Relaxed structures from a DFT study of Zn on Al's site at the Sb core of the 30° Shockley partial in AlSb (F-43m)

They can include metastable forms and reference structures, such as a clean host or a free molecule. Learned potentials proposed many of the starting structures, and made any amorphous part.

The defect in the dipole's cell (Al287Sb288Zn, charge -2, net moment 1 μB), relaxed in r2SCAN:
576
Lattice="23.3494 -21.4254 1.0394 22.1577 21.4254 -0.9375 0 0 17.4789" pbc="T T T"
Sb 13.609 10.245 -0.401
Al 16.15 11.128 -0.263
Al 31.297 11.149 -0.326
Sb 18.729 6.682 -0.215
Sb 26.311 6.672 -0.178
Al 21.257 7.564 -0.177
Al 28.826 7.56 -0.236
Sb 21.23 10.238 -0.19
Sb 28.793 10.23 -0.239
Al 23.755 11.126 -0.183
Sb 16.181 13.811 -0.234
Al 18.721 14.697 -0.154
Al 26.277 14.696 -0.173
Al 26.384 4 -0.119
Sb 23.758 13.799 -0.143
Sb 18.787 17.373 -0.06
Sb 26.305 17.364 -0.089
Al 24.008 0.435 0.035
Al 16.573 0.45 0.028
Al 21.327 18.282 -0.03
Sb 14.125 -0.492 0.09
Al 14.136 -3.171 0.283
Al 29.268 -3.117 0.252
Sb 31.91 -7.559 0.421
Sb 34.463 -3.907 0.416
Al 11.69 -6.862 0.495
Al 34.443 -6.613 0.523
Sb 11.709 -4.239 0.503
Sb 9.138 -7.625 0.65
Al 6.648 -3.122 0.779
Al 37.025 -3.065 0.911
Sb 6.718 -0.461 0.996
Al 4.277 0.462 1.05
Sb 44.876 -0.463 1.178
Al 42.387 0.447 1.239
Sb 4.626 3.129 1.334
Sb 37.191 -0.404 1.369
Al 7.209 3.988 1.453
Sb 7.239 6.681 1.503
Al 37.579 4.079 1.619
Sb 37.622 6.74 1.66
Al 9.788 7.544 1.701
Sb 12.435 3.059 1.826
Sb 35.071 3.26 1.811
Al 32.587 7.624 1.806
Sb 32.57 10.282 1.834
Al 12.342 11.171 1.759
Al 14.954 3.994 1.946
Sb 14.909 6.678 1.864
Sb 30.094 6.681 1.94
Sb 17.429 10.245 1.934
Sb 10.405 -0.638 2.005
Al 30.158 4.006 2.005
Sb 22.528 6.674 2.016
Al 17.442 7.566 1.956
Al 25.048 7.562 2.007
Sb 25.017 10.234 1.998
Al 19.962 11.13 1.993
Al 27.535 11.126 1.955
Sb 19.98 13.807 2.033
Sb 27.531 13.794 1.992
Sb 32.739 -0.451 2.119
Sb 20.078 3.115 2.063
Sb 27.652 3.109 2.069
Al 22.597 4.001 2.078
Al 22.509 14.702 2.053
Sb 22.563 17.376 2.146
Al 25.091 18.289 2.123
Sb 25.303 -0.457 2.219
Al 12.808 0.41 2.203
Al 20.249 0.446 2.23
Al 27.812 0.437 2.181
Sb 17.753 -0.452 2.266
Sb 20.398 -18.297 2.399
Al 22.922 -17.394 2.367
Sb 22.994 -14.716 2.446
Al 22.991 -6.689 2.448
Sb 22.929 -4.015 2.373
Al 17.877 -3.125 2.393
Al 25.449 -3.128 2.379
Al 17.975 -13.805 2.508
Al 25.525 -13.828 2.461
Sb 17.979 -11.135 2.534
Sb 25.548 -11.148 2.485
Al 28.081 -10.261 2.535
Al 20.496 -10.249 2.485
Sb 20.472 -7.576 2.465
Sb 28.071 -7.581 2.501
Al 15.424 -6.706 2.54
Sb 15.381 -4.035 2.481
Sb 30.563 -4.01 2.479
Al 33.089 -3.075 2.532
Al 30.605 -6.688 2.581
Al 10.409 -3.242 2.606
Al 35.053 0.721 2.619
Sb 33.165 -11.18 2.687
Al 12.941 -10.293 2.67
Sb 12.93 -7.639 2.699
Sb 35.715 -7.554 2.739
Al 7.882 -6.723 2.849
Sb 7.891 -4.068 2.917
Al 38.264 -6.7 2.98
Zn 8.16 0.458 3.041
Sb 38.323 -4.021 3.072
Al 40.887 -3.144 3.174
Sb 3.072 -0.456 3.242
Al 0.588 0.453 3.303
Sb 41.143 -0.474 3.406
Al 38.649 0.399 3.508
Sb 8.514 3.044 3.599
Sb 38.801 3.1 3.754
Al 11.05 3.915 3.934
Sb 11.081 6.623 3.909
Al 36.368 7.616 3.864
Al 33.868 4.183 4.007
Sb 33.829 6.821 3.998
Al 13.608 7.557 4.025
Sb 13.615 10.254 3.969
Al 31.311 11.153 4.039
Al 28.833 7.575 4.13
Sb 28.8 10.244 4.129
Al 16.152 11.14 4.108
Sb 16.175 13.824 4.14
Sb 16.258 3.113 4.17
Sb 31.425 3.11 4.177
Al 18.786 4.001 4.228
Al 26.384 4.001 4.248
Sb 18.725 6.678 4.156
Sb 26.319 6.675 4.189
Al 21.253 7.563 4.193
Sb 21.233 10.239 4.179
Al 23.758 11.131 4.186
Sb 23.771 13.806 4.225
Al 18.717 14.702 4.221
Al 26.294 14.708 4.193
Al 31.519 0.414 4.329
Sb 23.873 3.11 4.273
Sb 18.775 17.378 4.322
Sb 26.35 17.381 4.274
Al 21.315 18.283 4.345
Sb 21.533 -0.452 4.415
Sb 29.019 -0.459 4.411
Al 16.433 0.445 4.415
Al 24.035 0.439 4.395
Sb 24.169 -18.292 4.543
Al 21.655 -3.124 4.548
Sb 13.932 -0.47 4.487
Al 19.146 -17.4 4.601
Al 26.717 -17.401 4.562
Sb 26.787 -14.718 4.646
Al 21.735 -13.825 4.639
Sb 24.259 -7.581 4.643
Al 19.206 -6.688 4.65
Sb 19.147 -4.016 4.58
Sb 26.729 -4.022 4.588
Al 29.254 -3.122 4.63
Sb 19.215 -14.72 4.676
Al 29.33 -13.832 4.718
Sb 21.752 -11.146 4.668
Sb 29.36 -11.144 4.732
Al 24.278 -10.258 4.666
Al 16.72 -10.25 4.729
Sb 16.696 -7.582 4.716
Al 26.787 -6.697 4.672
Al 14.096 -3.139 4.652
Sb 14.214 -11.156 4.831
Al 31.901 -10.256 4.849
Sb 31.916 -7.558 4.79
Sb 34.481 -3.906 4.78
Al 11.64 -6.698 4.863
Al 34.45 -6.613 4.889
Sb 11.6 -4.022 4.86
Sb 9.136 -7.609 5.014
Al 6.711 -3.107 5.154
Sb 6.95 -0.445 5.234
Al 35.112 0.72 5.234
Al 37.065 -3.099 5.261
Al 4.453 0.436 5.388
Sb 44.821 -0.46 5.57
Al 42.325 0.447 5.644
Sb 37.423 -0.473 5.719
Sb 4.651 3.12 5.689
Al 7.224 3.993 5.743
Sb 7.25 6.682 5.866
Al 37.605 4.082 5.957
Sb 37.63 6.743 6.026
Sb 35.115 3.237 6.135
Al 9.797 7.541 6.061
Al 12.343 11.173 6.129
Sb 12.405 3.06 6.188
Sb 14.902 6.668 6.236
Al 32.58 7.638 6.209
Sb 32.566 10.294 6.217
Al 14.936 3.981 6.322
Al 30.147 4.013 6.342
Sb 30.089 6.688 6.309
Al 17.436 7.56 6.326
Sb 17.429 10.241 6.301
Al 27.534 11.123 6.326
Sb 20.079 3.116 6.432
Sb 27.643 3.111 6.439
Al 22.597 4 6.448
Sb 22.529 6.674 6.384
Al 25.049 7.561 6.374
Sb 25.016 10.233 6.366
Al 19.963 11.127 6.361
Sb 19.985 13.804 6.399
Sb 27.526 13.791 6.366
Al 22.515 14.702 6.418
Sb 32.958 -0.391 6.472
Sb 22.576 17.377 6.506
Al 25.105 18.292 6.476
Sb 17.751 -0.451 6.593
Sb 25.27 -0.461 6.609
Al 20.248 0.445 6.575
Al 27.768 0.438 6.581
Al 22.914 -17.395 6.737
Sb 22.923 -4.016 6.749
Al 12.637 0.417 6.664
Sb 20.386 -18.297 6.773
Sb 22.991 -14.716 6.816
Al 25.523 -13.823 6.828
Sb 20.468 -7.574 6.839
Al 22.987 -6.69 6.821
Sb 15.368 -4.028 6.833
Sb 30.588 -3.988 6.844
Al 17.866 -3.123 6.751
Al 25.442 -3.13 6.753
Al 17.981 -13.801 6.874
Sb 17.979 -11.131 6.906
Sb 25.55 -11.143 6.854
Al 28.085 -10.255 6.905
Al 20.496 -10.247 6.857
Sb 28.082 -7.572 6.87
Al 15.42 -6.698 6.9
Al 30.617 -6.672 6.949
Al 33.12 -3.041 6.889
Al 12.935 -10.276 7.015
Sb 12.919 -7.618 7.012
Sb 33.168 -11.182 7.057
Sb 35.711 -7.553 7.113
Al 10.387 -3.222 7.135
Al 7.879 -6.737 7.225
Sb 7.881 -4.085 7.312
Al 38.258 -6.696 7.362
Sb 38.305 -4.014 7.469
Sb 3.12 -0.45 7.546
Al 8.029 0.439 7.531
Al 40.867 -3.134 7.555
Sb 10.416 -0.635 7.602
Al 0.63 0.454 7.631
Sb 41.053 -0.457 7.824
Al 38.55 0.474 7.965
Sb 8.463 3.086 7.963
Sb 38.785 3.148 8.137
Al 36.364 7.619 8.228
Al 11.052 3.894 8.312
Al 33.866 4.061 8.349
Sb 11.066 6.607 8.283
Sb 13.61 10.246 8.338
Sb 33.853 6.731 8.355
Al 13.598 7.546 8.394
Al 31.297 11.157 8.413
Sb 16.266 3.108 8.537
Sb 31.39 3.137 8.534
Sb 18.727 6.682 8.525
Al 28.826 7.563 8.503
Sb 21.232 10.24 8.55
Sb 28.794 10.234 8.5
Al 16.151 11.129 8.476
Sb 16.183 13.812 8.506
Al 31.604 0.474 8.615
Sb 23.869 3.108 8.646
Al 18.786 4.006 8.596
Al 26.382 4 8.62
Sb 26.311 6.673 8.561
Al 21.255 7.564 8.563
Al 23.757 11.13 8.556
Sb 23.764 13.805 8.596
Al 18.723 14.698 8.585
Al 26.285 14.705 8.564
Sb 26.323 17.378 8.648
Sb 29.097 -0.45 8.744
Sb 18.792 17.374 8.679
Al 21.333 18.282 8.706
Sb 14.044 -0.467 8.823
Sb 21.49 -0.452 8.792
Al 16.514 0.44 8.778
Al 23.998 0.435 8.776
Sb 24.18 -18.291 8.903
Al 26.726 -17.399 8.91
Sb 19.128 -4.012 8.95
Al 21.64 -3.124 8.918
Al 19.147 -17.395 8.978
Sb 19.215 -14.716 9.047
Sb 26.79 -14.717 9.007
Al 21.736 -13.824 9.009
Sb 21.756 -11.145 9.036
Al 24.281 -10.256 9.036
Sb 24.266 -7.579 9.011
Al 19.192 -6.685 9.02
Al 26.794 -6.691 9.039
Sb 26.74 -4.015 8.954
Al 14.105 -3.142 9.021
Al 29.268 -3.117 8.992
Al 29.334 -13.838 9.08
Sb 29.361 -11.149 9.101
Al 16.708 -10.249 9.098
Sb 16.678 -7.578 9.086
Sb 14.193 -11.139 9.195
Al 31.9 -10.259 9.217
Sb 31.911 -7.561 9.161
Al 11.681 -6.811 9.241
Sb 11.67 -4.184 9.245
Sb 34.463 -3.908 9.155
Al 34.443 -6.613 9.263
Sb 9.14 -7.617 9.387
Al 6.677 -3.121 9.524
Al 37.025 -3.065 9.651
Sb 6.761 -0.438 9.721
Al 4.295 0.463 9.788
Sb 44.888 -0.462 9.913
Al 42.395 0.447 9.977
Sb 37.189 -0.405 10.107
Sb 4.614 3.132 10.066
Al 7.19 3.991 10.142
Sb 7.24 6.68 10.24
Al 37.579 4.08 10.356
Sb 37.622 6.741 10.394
Al 9.792 7.536 10.434
Sb 35.071 3.26 10.549
Al 32.587 7.626 10.544
Al 12.342 11.168 10.498
Sb 12.425 3.055 10.562
Sb 14.905 6.673 10.604
Sb 32.569 10.283 10.571
Al 14.947 3.988 10.685
Al 30.158 4.007 10.743
Sb 30.095 6.682 10.679
Al 17.439 7.563 10.696
Al 25.045 7.56 10.747
Sb 17.428 10.243 10.674
Sb 25.014 10.232 10.737
Al 19.961 11.129 10.732
Al 27.533 11.122 10.694
Sb 27.525 13.79 10.732
Sb 20.072 3.113 10.802
Sb 27.652 3.11 10.808
Al 22.592 3.998 10.818
Sb 22.525 6.672 10.755
Sb 19.98 13.807 10.772
Al 22.51 14.702 10.791
Sb 10.362 -0.653 10.908
Sb 32.739 -0.451 10.858
Al 27.812 0.437 10.918
Sb 22.565 17.377 10.885
Al 25.095 18.286 10.859
Sb 25.303 -0.458 10.955
Sb 17.721 -0.45 11.012
Al 12.745 0.411 10.988
Al 20.225 0.443 10.972
Sb 20.401 -18.298 11.138
Al 22.926 -17.395 11.102
Sb 22.928 -4.015 11.11
Al 17.862 -3.122 11.134
Al 25.448 -3.128 11.117
Sb 22.995 -14.717 11.184
Al 17.975 -13.805 11.245
Al 25.526 -13.829 11.195
Sb 25.549 -11.149 11.224
Al 20.495 -10.249 11.222
Sb 20.471 -7.576 11.2
Sb 28.072 -7.582 11.241
Al 22.99 -6.689 11.186
Sb 15.361 -4.022 11.216
Sb 30.563 -4.01 11.219
Sb 17.978 -11.135 11.269
Al 28.081 -10.262 11.274
Al 15.415 -6.694 11.28
Al 30.605 -6.689 11.32
Al 33.089 -3.076 11.271
Sb 33.166 -11.186 11.427
Al 12.937 -10.279 11.409
Sb 12.919 -7.62 11.439
Al 10.394 -3.229 11.405
Al 35.052 0.721 11.357
Sb 35.714 -7.557 11.479
Al 7.879 -6.741 11.59
Al 38.264 -6.702 11.719
Sb 7.889 -4.086 11.665
Sb 38.323 -4.022 11.81
Al 40.887 -3.145 11.911
Al 8.17 0.433 11.879
Sb 3.082 -0.456 11.979
Al 0.592 0.453 12.041
Sb 41.143 -0.474 12.141
Al 38.649 0.399 12.245
Sb 8.483 3.084 12.335
Sb 38.802 3.1 12.491
Al 36.368 7.613 12.599
Al 11.064 3.896 12.679
Al 33.868 4.182 12.745
Sb 11.07 6.608 12.654
Sb 33.829 6.82 12.736
Sb 13.609 10.245 12.709
Al 13.602 7.545 12.765
Al 16.148 11.133 12.847
Al 31.311 11.144 12.779
Sb 16.251 3.105 12.91
Sb 31.425 3.109 12.915
Sb 18.721 6.673 12.896
Sb 26.319 6.673 12.928
Al 21.25 7.56 12.933
Al 28.832 7.572 12.869
Sb 21.23 10.236 12.918
Sb 28.798 10.241 12.868
Al 23.756 11.128 12.926
Sb 16.172 13.819 12.88
Al 26.29 14.702 12.935
Sb 23.873 3.109 13.011
Al 18.781 3.996 12.969
Al 26.384 4 12.986
Sb 23.767 13.804 12.965
Al 18.714 14.699 12.96
Sb 26.336 17.377 13.02
Sb 21.536 -0.454 13.144
Sb 29.02 -0.459 13.148
Al 24.037 0.438 13.129
Al 31.519 0.413 13.067
Sb 18.772 17.375 13.06
Al 21.311 18.281 13.082
Al 16.411 0.436 13.179
Sb 24.167 -18.292 13.283
Al 19.147 -17.401 13.339
Al 26.711 -17.396 13.299
Sb 19.147 -4.019 13.313
Sb 26.729 -4.022 13.325
Al 21.655 -3.125 13.284
Sb 13.895 -0.471 13.274
Sb 19.215 -14.721 13.413
Sb 26.784 -14.715 13.385
Al 21.735 -13.825 13.376
Sb 21.752 -11.147 13.405
Al 24.277 -10.259 13.404
Sb 16.696 -7.583 13.448
Sb 24.259 -7.582 13.38
Al 19.207 -6.69 13.386
Al 26.787 -6.697 13.41
Al 14.091 -3.14 13.405
Al 29.254 -3.122 13.368
Al 29.328 -13.835 13.455
Sb 29.36 -11.147 13.471
Al 16.72 -10.251 13.465
Sb 31.915 -7.56 13.529
Sb 34.481 -3.907 13.52
Sb 14.215 -11.159 13.561
Al 31.901 -10.258 13.587
Al 11.64 -6.707 13.624
Al 34.449 -6.614 13.629
Sb 11.598 -4.031 13.64
Sb 9.136 -7.62 13.755
Al 6.706 -3.151 13.893
Al 37.064 -3.099 13.999
Al 35.111 0.72 13.972
Sb 6.903 -0.472 14.055
Al 4.402 0.449 14.153
Sb 44.814 -0.461 14.303
Al 42.32 0.448 14.379
Sb 4.632 3.126 14.436
Sb 37.423 -0.472 14.456
Al 7.198 3.995 14.517
Sb 7.244 6.683 14.607
Al 37.606 4.081 14.695
Sb 37.631 6.741 14.762
Al 9.794 7.539 14.805
Sb 35.114 3.236 14.873
Al 32.58 7.633 14.949
Al 12.341 11.17 14.868
Sb 12.391 3.037 14.951
Sb 14.894 6.656 14.978
Sb 30.088 6.686 15.048
Sb 17.424 10.234 15.041
Sb 32.567 10.288 14.958
Al 14.933 3.967 15.063
Al 30.147 4.011 15.081
Sb 22.529 6.673 15.123
Al 17.431 7.552 15.066
Al 25.049 7.559 15.113
Sb 25.014 10.23 15.106
Al 19.958 11.122 15.1
Al 27.532 11.117 15.065
Sb 19.98 13.799 15.138
Sb 27.52 13.783 15.107
Sb 32.957 -0.391 15.211
Sb 20.082 3.114 15.169
Sb 27.644 3.11 15.178
Al 22.6 4 15.186
Al 22.509 14.697 15.158
Sb 22.564 17.372 15.245
Al 25.09 18.287 15.223
Sb 17.778 -0.459 15.322
Sb 25.273 -0.461 15.344
Al 20.268 0.445 15.309
Al 27.77 0.437 15.318
Sb 20.384 -18.297 15.512
Al 22.913 -17.394 15.478
Sb 22.925 -4.018 15.484
Al 17.879 -3.13 15.491
Al 25.443 -3.131 15.491
Al 12.648 0.404 15.505
Sb 22.989 -14.715 15.555
Al 17.981 -13.803 15.612
Al 25.521 -13.822 15.569
Sb 17.98 -11.133 15.642
Sb 25.549 -11.142 15.593
Al 28.084 -10.255 15.644
Al 20.497 -10.249 15.595
Sb 20.47 -7.576 15.576
Sb 28.081 -7.572 15.609
Al 15.429 -6.712 15.638
Al 22.989 -6.691 15.559
Sb 15.383 -4.042 15.567
Sb 30.588 -3.988 15.582
Al 33.12 -3.041 15.628
Sb 12.934 -7.647 15.749
Al 30.617 -6.672 15.687
Sb 33.166 -11.185 15.797
Al 12.941 -10.299 15.752
Sb 35.71 -7.555 15.852
Al 10.38 -3.275 15.926
Al 7.876 -6.758 15.964
Al 38.257 -6.697 16.101
Sb 7.867 -4.106 16.063
Sb 38.304 -4.015 16.208
Al 40.865 -3.134 16.294
Sb 3.085 -0.455 16.298
Al 7.976 0.454 16.347
Al 0.604 0.457 16.371
Sb 10.368 -0.666 16.549
Sb 41.05 -0.457 16.562
Al 38.548 0.475 16.704
Sb 8.455 3.094 16.723
Sb 38.784 3.149 16.877
Sb 11.061 6.613 17.028
Al 36.367 7.61 16.968
Al 11.05 3.903 17.07
Al 33.866 4.059 17.089
Sb 33.854 6.729 17.095
Al 13.597 7.546 17.136
Sb 16.274 3.11 17.277
Sb 31.389 3.135 17.274
Al 18.794 4.008 17.334
Al 31.604 0.473 17.355
Sb 23.872 3.108 17.384
Sb 21.504 -0.454 17.528
Sb 29.096 -0.45 17.484
Sb 24.174 -18.291 17.647
Al 19.146 -17.394 17.718
Al 26.721 -17.398 17.671
Sb 26.786 -14.716 17.749
Al 21.735 -13.823 17.749
Sb 19.139 -4.018 17.688
Sb 26.74 -4.014 17.693
Al 21.648 -3.125 17.657
Sb 19.214 -14.715 17.787
Al 29.33 -13.837 17.827
Sb 21.756 -11.145 17.776
Sb 29.359 -11.148 17.84
Al 16.712 -10.256 17.837
Al 24.281 -10.256 17.776
Sb 16.687 -7.586 17.825
Sb 24.265 -7.578 17.75
Al 19.199 -6.69 17.759
Al 26.793 -6.691 17.778
Sb 14.198 -11.151 17.936
Al 31.898 -10.257 17.956
